Calculated properties

We ran rev-vdW-DF2 on the reaction RhF2* + H* → RhF* + HF* on Rh(111) (remark: this method puts whole depositions too far uphill) and found that its reaction energy for separately adsorbed reactants and products is 0.43 eV.
We ran ωB97M-V//ωB97X-D3(BJ) on gaseous ScF (name: scandium monofluoride) and found that its Sc 3d contribution to the orbital occupied by the extra electron at the optimized anion geometry is 74 %, its contribution from outside the free atoms' occupied shells to the extra electron's orbital in the optimised anion is 23 % and its RMS radius of the excess-electron orbital in the relaxed anion is 1.3 Å.